{"compound": "ordered RuCuZn1.5Cd0.5", "space_group": "Fmmm", "method": "DFT (PBEsol)", "volume [Å³/atom]": 13.5}
{"compound": "TaMo", "space_group": "Cmmm", "method": "DFT (PBEsol)", "volume [Å³/atom]": 16.4}
{"compound": "Mg2OsRuO8", "space_group": "P2", "method": "DFT (r2SCAN)", "volume [Å³/atom]": 10.8}
{"compound": "Rh2PtNiAl4", "space_group": "R-3m", "method": "BEEF-vdW", "volume [Å³/atom]": 13.6}
{"compound": "FeNi7", "space_group": "Fm-3m", "method": "DFT (LDA)", "volume [Å³/atom]": 10.1}
{"compound": "Mg2NiAu", "space_group": "Fm-3m", "method": "optPBE-vdW", "volume [Å³/atom]": 16.1}
{"compound": "CsAlSeS", "space_group": "Ama2", "system": "under uniaxial strain of +0.5% in the [001] direction", "method": "hybrid DFT (HSE06)", "volume [Å³/atom]": 37.1}
{"compound": "CuMgPtSb", "space_group": "F-43m", "method": "r2SCAN+SOC", "volume [Å³/atom]": 16.8}